DFT (r2SCAN) run on Mg2Rh2As [P4/mbm] finished: ħω_p (intraband, unscreened) = 4.47 eV, minimum principal-axis bare plasma energy ħω_p,min = 4.02 eV, position of the lowest plasmon resonance = 13.97 eV, solar absorptivity of the opaque material = 45 %, light transmittance τv of a 10 nm layer = 28 %, width of the energy range where the principal components of Re ε differ in sign = 0.00 eV